At the r²SCAN on r²SCAN+rVV10 geometries level, a freestanding (001)-oriented ZrO2 thin film 6 cation layers thick, cut from the ferroelectric orthorhombic Pca2_1 phase (polar c axis, 2 HF adsorbed on each surface per 27 Å² cell, surfaces labeled by the as-cut polarization) (remark: not checked against measurements; the film left that phase as it relaxed, and what it became depends on the search; sensitive to the arrangement of H) shows an E_vac at the face with positive polarisation charge referenced to E_vac at the face with negative polarisation charge of -0.01 eV. According to r²SCAN+rVV10, a freestanding (011)-oriented HfO2 thin film 7 cation layers thick, cut from the ferroelectric orthorhombic Pca2_1 phase (bulk P ∥ c, clean slab) (remark: not checked against measurements; it may have no barrier to the lower form; only metastable) has an E_vac at the face with positive polarisation charge referenced to E_vac at the face with negative polarisation charge of -2.06 eV. According to HSE06 on r²SCAN+rVV10 geometries, a free-standing (100) film of 2 cation layers cut from polar orthorhombic (Pca21) Hf0.5Zr0.5O2 (polar axis c, Hf and Zr in alternate planes, with 2 H2O taken up on each face per 26 Å² cell) (remark: not checked against measurements; sensitive to the arrangement of H) has an E_vac at the face with positive polarisation charge referenced to E_vac at the face with negative polarisation charge of -0.16 eV.